Relaxed structures from a DFT study of interstitial Ni at the P core of the perfect 60° dislocation in GaP (F-43m)

They can include metastable forms and reference structures, such as a clean host or a free molecule. Learned potentials proposed many of the starting structures, and made any amorphous part.

The defect in the dipole's cell (Ga288NiP288, charge +1, net moment 1 μB), relaxed in r2SCAN:
577
Lattice="18.2202 -18.9769 -0.8794 21.7806 18.9769 0.4988 0 0 15.4207" pbc="T T T"
P 23.846 -0.413 -0.221
P 22.118 -3.562 0.007
Ga 17.616 -2.766 -0.008
Ga 24.335 -2.755 0.01
P 20.065 -6.72 0.148
Ga 22.283 -5.931 0.13
P 15.464 -3.606 0.071
P 19.856 -16.208 0.188
Ga 15.506 -15.419 0.242
Ga 22.141 -15.407 0.188
P 22.298 -13.035 0.217
Ga 24.569 -12.271 0.239
Ga 17.866 -12.249 0.243
P 17.906 -9.887 0.246
P 24.621 -9.876 0.217
Ga 20.121 -9.087 0.205
P 26.878 -6.645 0.195
Ga 15.634 -5.959 0.205
P 29.165 -3.291 0.178
P 15.652 -13.061 0.3
Ga 26.874 -9.068 0.258
Ga 29.132 -5.753 0.258
Ga 13.527 -9.131 0.356
P 13.471 -6.802 0.359
Ga 11.198 -2.959 0.421
P 10.738 -0.654 0.441
P 11.328 -9.9 0.479
Ga 31.623 -2.632 0.47
Ga 9.104 -6.128 0.585
P 38.898 -0.419 0.632
P 6.883 -6.783 0.687
P 9.09 -3.831 0.702
P 32.25 -0.311 0.703
Ga 34.563 0.425 0.663
Ga 4.999 -2.751 0.826
P 35.064 2.758 0.802
Ga 33.12 6.764 0.92
P 5.598 -0.438 0.998
Ga 7.984 0.308 1.012
Ga 1.178 0.423 1.007
Ga 30.906 3.81 0.961
P 30.895 6.105 1.019
P 8.514 2.65 1.099
P 28.748 3.004 1.116
Ga 28.668 9.878 1.119
P 10.883 5.802 1.226
Ga 26.498 6.806 1.195
P 13.134 9.097 1.239
P 26.462 9.131 1.213
Ga 10.918 3.364 1.265
P 24.337 5.95 1.308
Ga 13.131 6.678 1.294
P 19.877 9.084 1.332
Ga 15.392 9.885 1.308
Ga 22.093 9.888 1.305
P 22.15 12.249 1.332
P 15.452 12.275 1.311
Ga 24.367 13.066 1.29
P 15.63 2.741 1.428
Ga 24.463 3.601 1.367
P 17.698 5.923 1.366
Ga 19.916 6.718 1.36
Ga 17.725 13.039 1.352
P 17.92 15.407 1.411
P 24.547 15.424 1.365
Ga 20.206 16.215 1.417
P 22.313 2.754 1.457
Ga 17.847 3.554 1.45
P 13.89 -0.5 1.573
Ga 16.046 0.39 1.619
P 20.518 -0.419 1.682
P 27.158 -0.337 1.706
Ga 22.69 0.407 1.665
P 18.754 -3.57 1.94
Ga 20.943 -2.766 1.905
P 25.571 -3.509 1.981
Ga 14.355 -2.831 1.989
Ga 27.827 -2.653 2.034
Ga 29.071 0.87 1.962
Ga 18.787 -15.404 2.122
Ga 21.192 -12.242 2.145
P 21.242 -9.871 2.134
Ga 23.482 -9.086 2.134
P 16.744 -6.741 2.133
P 23.446 -6.704 2.073
Ga 18.934 -5.932 2.068
Ga 25.683 -5.893 2.098
P 16.543 -16.233 2.156
P 18.953 -13.04 2.163
Ga 14.599 -12.245 2.241
P 27.996 -9.906 2.206
Ga 16.809 -9.095 2.178
P 30.265 -6.609 2.216
P 14.615 -9.906 2.27
Ga 12.379 -6.062 2.31
P 12.273 -3.744 2.312
Ga 10.225 -9.163 2.427
Ga 32.556 -5.881 2.354
P 32.714 -3.494 2.404
P 10.2 -6.856 2.484
Ga 35.064 -2.751 2.463
Ga 5.842 -5.972 2.64
P 35.576 -0.416 2.579
Ga 37.864 0.403 2.567
P 5.928 -3.633 2.739
Ga 8.136 -2.972 2.678
Ga 31.363 0.692 2.672
Ga 34.101 3.642 2.748
P 34.175 5.97 2.827
P 2.24 -0.4 2.913
Ga 4.546 0.406 2.928
P 31.899 2.963 2.859
P 8.758 -0.705 3.014
P 5.021 2.751 2.985
Ga 7.366 3.476 3.027
P 7.468 5.875 3.05
Ga 29.803 6.834 2.969
P 29.772 9.142 3.025
Ga 27.65 3.761 3.065
P 27.608 6.071 3.106
Ga 9.747 6.643 3.132
Ga 12.008 9.934 3.147
P 12.174 2.628 3.221
P 14.305 5.897 3.241
Ga 23.231 6.739 3.239
P 16.521 9.086 3.243
P 23.186 9.093 3.226
Ga 25.379 9.91 3.156
P 25.412 12.251 3.204
P 25.57 2.805 3.3
Ga 14.414 3.51 3.316
P 21.039 5.925 3.291
Ga 16.546 6.705 3.281
Ga 18.762 9.873 3.259
P 18.827 12.243 3.275
Ga 21.069 13.045 3.269
P 21.269 15.408 3.331
Ga 23.519 16.24 3.307
Ga 12.617 0.265 3.374
P 19.004 2.754 3.4
Ga 21.191 3.565 3.371
P 17.2 -0.422 3.589
P 23.846 -0.412 3.634
Ga 19.375 0.401 3.579
Ga 25.978 0.481 3.587
Ga 17.624 -2.766 3.849
P 15.474 -3.606 3.937
P 22.118 -3.561 3.861
Ga 24.335 -2.754 3.865
P 19.858 -16.209 4.038
Ga 22.144 -15.412 4.036
P 20.066 -6.719 4.003
Ga 22.283 -5.93 3.984
P 29.164 -3.29 4.034
Ga 15.506 -15.421 4.096
P 22.299 -13.039 4.069
Ga 24.57 -12.275 4.09
Ga 17.866 -12.249 4.097
P 17.906 -9.887 4.1
P 24.621 -9.878 4.071
Ga 20.121 -9.086 4.059
Ga 26.873 -9.066 4.114
P 26.878 -6.644 4.05
Ga 15.638 -5.958 4.063
Ga 29.131 -5.753 4.113
P 10.66 -0.68 4.126
P 15.653 -13.063 4.153
Ga 13.529 -9.134 4.214
P 13.476 -6.806 4.22
Ga 11.187 -2.947 4.244
P 11.328 -9.898 4.332
Ga 31.622 -2.632 4.325
Ga 9.104 -6.14 4.44
P 6.882 -6.788 4.543
P 38.906 -0.42 4.479
Ga 34.562 0.425 4.517
P 9.094 -3.85 4.559
P 32.249 -0.311 4.557
Ga 4.98 -2.75 4.692
P 35.064 2.758 4.656
Ga 1.191 0.421 4.846
Ga 30.906 3.81 4.817
Ga 33.12 6.766 4.775
P 5.526 -0.43 4.883
Ga 7.862 0.314 4.911
P 30.895 6.106 4.873
P 8.489 2.639 4.966
P 28.748 3.003 4.971
Ga 28.666 9.875 4.975
Ga 10.907 3.335 5.104
P 10.879 5.785 5.077
Ga 13.126 6.669 5.146
Ga 26.498 6.805 5.051
P 13.133 9.091 5.094
P 26.461 9.129 5.068
Ga 24.362 13.065 5.147
Ga 24.463 3.601 5.223
P 17.695 5.919 5.22
P 24.337 5.95 5.163
Ga 19.914 6.716 5.214
P 19.875 9.082 5.187
Ga 15.389 9.882 5.162
Ga 22.091 9.886 5.161
P 22.146 12.247 5.188
P 15.452 12.273 5.166
Ga 17.724 13.038 5.205
P 24.534 15.422 5.224
P 15.623 2.735 5.28
P 22.314 2.754 5.313
Ga 17.84 3.55 5.303
P 17.921 15.406 5.263
Ga 20.208 16.215 5.267
P 13.863 -0.507 5.382
P 20.529 -0.419 5.543
Ga 16.014 0.379 5.465
Ga 22.697 0.408 5.524
P 27.156 -0.337 5.562
P 18.76 -3.571 5.797
P 25.57 -3.509 5.837
Ga 14.346 -2.812 5.843
Ga 20.947 -2.767 5.761
Ga 29.071 0.869 5.819
P 23.445 -6.704 5.928
Ga 18.937 -5.932 5.923
Ga 27.826 -2.653 5.89
P 16.544 -16.233 6.01
Ga 18.788 -15.405 5.974
P 18.953 -13.041 6.017
Ga 21.192 -12.243 5.997
P 21.241 -9.871 5.989
Ga 16.811 -9.096 6.034
Ga 23.481 -9.086 5.988
P 16.748 -6.742 5.989
Ga 25.682 -5.893 5.954
Ga 14.601 -12.251 6.095
P 14.62 -9.914 6.123
P 27.995 -9.91 6.059
P 30.265 -6.611 6.07
P 12.26 -3.725 6.146
Ga 12.373 -6.046 6.158
Ga 32.556 -5.882 6.208
Ga 10.227 -9.165 6.283
P 10.201 -6.859 6.341
P 32.715 -3.495 6.258
Ga 35.065 -2.751 6.317
P 35.578 -0.417 6.431
Ga 37.867 0.402 6.415
Ga 5.841 -5.974 6.494
Ga 8.139 -2.977 6.525
Ga 31.363 0.691 6.527
P 5.929 -3.634 6.593
Ga 34.102 3.64 6.602
P 31.899 2.962 6.713
P 34.176 5.968 6.68
P 2.204 -0.398 6.778
Ga 4.488 0.417 6.799
P 5.007 2.754 6.845
Ga 29.803 6.832 6.824
P 8.759 -0.708 6.857
Ga 7.354 3.483 6.883
Ga 27.65 3.76 6.92
P 7.463 5.878 6.907
P 29.773 9.141 6.88
P 27.608 6.07 6.961
Ga 9.745 6.637 6.981
Ga 12.007 9.931 7.001
Ga 25.377 9.909 7.011
P 12.169 2.619 7.067
P 14.302 5.893 7.095
P 21.038 5.924 7.146
Ga 16.543 6.702 7.134
Ga 23.229 6.738 7.094
P 16.518 9.083 7.098
P 23.184 9.092 7.081
Ga 18.759 9.87 7.114
P 18.823 12.24 7.131
P 25.411 12.25 7.059
Ga 21.064 13.042 7.125
Ga 12.613 0.252 7.194
P 25.57 2.804 7.156
Ga 14.407 3.505 7.165
Ga 21.188 3.564 7.225
P 21.258 15.406 7.187
Ga 23.504 16.239 7.165
P 19 2.753 7.253
P 17.196 -0.423 7.431
Ga 19.37 0.4 7.431
Ga 25.978 0.48 7.445
P 23.846 -0.412 7.494
P 22.118 -3.562 7.719
Ga 17.622 -2.765 7.702
Ga 24.335 -2.755 7.722
Ga 22.283 -5.931 7.841
P 15.473 -3.605 7.784
P 19.851 -16.208 7.896
Ga 22.135 -15.404 7.892
P 22.296 -13.033 7.926
Ga 24.567 -12.27 7.945
P 24.62 -9.875 7.926
Ga 20.121 -9.087 7.915
P 20.065 -6.72 7.86
P 26.878 -6.646 7.905
Ga 15.638 -5.956 7.916
P 29.165 -3.291 7.889
Ga 15.508 -15.421 7.952
P 15.653 -13.063 8.011
Ga 17.867 -12.25 7.953
P 17.906 -9.887 7.958
Ga 26.874 -9.069 7.969
Ga 29.131 -5.754 7.968
P 10.657 -0.674 7.983
Ga 13.531 -9.14 8.062
P 13.48 -6.814 8.058
Ga 11.184 -2.946 8.088
P 11.331 -9.905 8.186
Ga 31.624 -2.632 8.179
Ga 9.103 -6.142 8.294
P 38.889 -0.42 8.338
P 6.881 -6.791 8.397
P 9.092 -3.85 8.412
P 32.252 -0.311 8.412
Ga 34.566 0.425 8.371
Ga 4.969 -2.753 8.54
P 35.065 2.758 8.511
Ga 33.121 6.761 8.629
P 5.501 -0.429 8.731
Ga 7.835 0.307 8.735
Ga 1.163 0.425 8.707
Ga 30.906 3.808 8.671
P 30.895 6.103 8.728
P 8.478 2.633 8.818
P 28.748 3.002 8.826
Ga 28.666 9.872 8.829
Ga 10.894 3.335 8.941
P 10.876 5.784 8.929
Ga 26.497 6.803 8.905
P 13.131 9.089 8.948
P 26.46 9.127 8.923
P 24.335 5.948 9.018
Ga 13.124 6.667 8.998
P 19.873 9.08 9.042
Ga 15.388 9.88 9.017
Ga 22.089 9.884 9.015
P 22.143 12.246 9.043
P 15.45 12.272 9.021
Ga 24.358 13.062 9.001
P 15.62 2.734 9.132
Ga 24.461 3.599 9.077
P 17.693 5.918 9.075
Ga 19.912 6.715 9.069
Ga 17.722 13.036 9.061
P 17.917 15.405 9.12
P 24.526 15.42 9.077
Ga 20.202 16.213 9.125
P 13.872 -0.509 9.218
P 22.312 2.752 9.167
Ga 17.838 3.549 9.156
Ga 16.02 0.378 9.309
P 20.516 -0.42 9.401
P 27.159 -0.338 9.418
Ga 22.689 0.406 9.381
Ga 20.942 -2.767 9.618
P 18.754 -3.569 9.653
P 25.571 -3.51 9.692
Ga 14.355 -2.813 9.694
Ga 27.827 -2.654 9.745
Ga 29.073 0.868 9.673
Ga 18.787 -15.405 9.833
P 21.242 -9.871 9.845
Ga 23.481 -9.086 9.844
P 16.743 -6.738 9.847
P 23.446 -6.704 9.783
Ga 18.934 -5.931 9.78
Ga 25.683 -5.893 9.809
P 16.543 -16.233 9.868
P 18.953 -13.041 9.874
Ga 21.191 -12.242 9.855
P 27.996 -9.913 9.916
Ga 16.808 -9.094 9.89
P 30.265 -6.612 9.926
Ga 14.6 -12.246 9.953
P 14.615 -9.906 9.982
Ga 12.383 -6.077 9.999
P 12.281 -3.762 9.966
Ga 10.227 -9.174 10.135
Ga 32.555 -5.882 10.064
P 32.714 -3.495 10.114
P 10.204 -6.87 10.189
Ga 35.063 -2.751 10.174
Ga 5.835 -5.983 10.346
P 35.576 -0.417 10.29
Ga 37.864 0.402 10.279
P 5.909 -3.643 10.444
Ga 8.115 -2.999 10.371
Ga 31.365 0.691 10.381
Ga 34.103 3.641 10.458
P 34.176 5.969 10.537
P 2.189 -0.398 10.63
Ga 4.464 0.424 10.642
P 31.9 2.963 10.569
P 8.662 -0.708 10.714
P 5.001 2.757 10.698
Ga 7.347 3.489 10.732
Ga 29.803 6.829 10.679
P 29.772 9.137 10.734
Ga 27.649 3.758 10.775
P 7.46 5.882 10.76
P 27.607 6.068 10.816
Ga 9.745 6.632 10.837
P 12.164 2.651 10.921
P 14.303 5.899 10.95
Ga 23.227 6.736 10.949
P 23.182 9.089 10.935
Ga 12.006 9.931 10.855
Ga 25.375 9.905 10.866
P 25.406 12.246 10.913
Ga 12.655 0.326 11.012
P 25.569 2.803 11.01
Ga 14.416 3.516 11.02
P 21.036 5.921 11.001
Ga 16.545 6.704 10.99
P 16.519 9.084 10.953
Ga 18.76 9.87 10.97
P 18.823 12.24 10.986
Ga 21.064 13.042 10.98
P 21.258 15.405 11.044
Ga 23.503 16.237 11.021
P 18.997 2.75 11.107
Ga 21.187 3.561 11.08
P 17.171 -0.425 11.294
P 23.846 -0.413 11.346
Ga 19.355 0.397 11.292
Ga 25.978 0.48 11.299
P 10.69 -0.776 11.547
P 15.463 -3.598 11.647
P 22.118 -3.562 11.573
Ga 17.616 -2.766 11.56
Ga 24.335 -2.756 11.577
P 20.065 -6.72 11.715
Ga 22.283 -5.931 11.695
P 29.165 -3.291 11.744
P 19.854 -16.208 11.754
Ga 15.506 -15.42 11.808
Ga 22.138 -15.408 11.753
P 22.298 -13.036 11.783
Ga 24.567 -12.271 11.803
Ga 17.866 -12.249 11.809
P 17.906 -9.887 11.812
P 24.62 -9.876 11.782
Ga 20.121 -9.087 11.771
Ga 26.874 -9.069 11.823
P 26.878 -6.646 11.76
Ga 15.631 -5.953 11.774
Ga 29.132 -5.754 11.823
P 15.653 -13.062 11.866
Ga 13.526 -9.129 11.925
P 13.469 -6.8 11.928
Ga 11.189 -3.039 11.901
P 11.328 -9.9 12.045
Ga 31.623 -2.632 12.035
Ga 9.103 -6.164 12.142
P 6.878 -6.797 12.248
P 9.084 -3.874 12.249
P 38.896 -0.42 12.199
Ga 34.563 0.425 12.229
P 32.25 -0.311 12.268
Ga 4.971 -2.758 12.398
P 35.064 2.758 12.367
Ga 30.906 3.809 12.527
Ga 33.12 6.764 12.486
P 5.464 -0.424 12.575
Ga 7.752 0.34 12.595
Ga 1.175 0.424 12.574
P 30.895 6.105 12.584
P 8.466 2.64 12.669
P 28.748 3.003 12.681
Ga 28.664 9.867 12.683
Ga 10.899 3.324 12.818
P 10.877 5.778 12.79
Ga 26.496 6.801 12.76
P 13.131 9.091 12.804
P 26.458 9.125 12.777
Ga 24.461 3.599 12.932
P 17.693 5.915 12.93
P 24.335 5.948 12.873
Ga 13.126 6.668 12.855
Ga 19.912 6.712 12.924
P 19.873 9.079 12.897
Ga 15.389 9.882 12.872
Ga 22.09 9.884 12.871
P 22.144 12.245 12.899
P 15.451 12.273 12.876
Ga 17.723 13.037 12.917
Ga 24.359 13.062 12.857
P 24.527 15.42 12.935
P 15.614 2.734 12.99
P 22.312 2.752 13.022
Ga 17.838 3.544 13.012
P 17.918 15.405 12.976
Ga 20.205 16.214 12.983
P 13.765 -0.503 13.104
Ga 15.976 0.375 13.17
Ga 22.691 0.407 13.233
P 20.52 -0.421 13.251
P 27.158 -0.338 13.272
P 18.754 -3.57 13.507
P 25.571 -3.51 13.547
Ga 20.943 -2.768 13.472
Ga 29.071 0.869 13.529
P 23.446 -6.704 13.638
Ga 18.934 -5.932 13.634
Ga 14.334 -2.811 13.553
Ga 27.827 -2.653 13.6
P 16.543 -16.232 13.723
Ga 18.787 -15.404 13.69
P 18.953 -13.04 13.729
Ga 21.191 -12.242 13.711
P 21.242 -9.871 13.7
Ga 16.809 -9.095 13.744
Ga 23.481 -9.086 13.7
P 16.744 -6.74 13.699
Ga 25.683 -5.894 13.664
Ni 10.92 -0.592 13.695
Ga 14.599 -12.246 13.807
P 14.616 -9.907 13.836
P 27.996 -9.909 13.77
P 30.266 -6.61 13.781
Ga 12.368 -6.046 13.873
Ga 32.556 -5.881 13.919
P 12.243 -3.717 13.861
Ga 10.225 -9.166 13.995
P 32.715 -3.495 13.969
Ga 35.064 -2.751 14.03
P 10.197 -6.859 14.053
P 35.576 -0.416 14.145
Ga 37.864 0.403 14.135
Ga 5.847 -5.972 14.199
Ga 8.16 -2.973 14.212
Ga 31.363 0.691 14.238
P 5.946 -3.631 14.292
Ga 34.102 3.641 14.314
P 8.826 -0.704 14.438
P 31.899 2.963 14.424
P 34.176 5.969 14.393
P 2.212 -0.398 14.496
Ga 4.501 0.416 14.53
Ga 29.803 6.832 14.535
P 5.01 2.755 14.559
Ga 7.356 3.489 14.596
Ga 27.649 3.76 14.63
P 7.464 5.882 14.619
P 29.772 9.141 14.591
P 27.608 6.07 14.671
Ga 9.746 6.639 14.694
Ga 12.008 9.933 14.711
Ga 25.379 9.91 14.721
P 12.192 2.671 14.805
P 14.312 5.915 14.807
Ga 16.553 6.712 14.846
Ga 23.229 6.738 14.805
P 16.523 9.091 14.809
P 23.185 9.092 14.791
Ga 18.764 9.874 14.825
P 18.826 12.243 14.841
P 25.416 12.252 14.767
Ga 21.067 13.044 14.836
P 25.57 2.804 14.865
Ga 14.435 3.538 14.884
Ga 21.188 3.562 14.935
P 21.037 5.923 14.856
P 21.262 15.407 14.9
Ga 23.509 16.24 14.881
Ga 12.745 0.367 15.046
P 18.999 2.751 14.964
P 17.173 -0.424 15.137
Ga 19.359 0.398 15.135
Ga 25.978 0.48 15.154
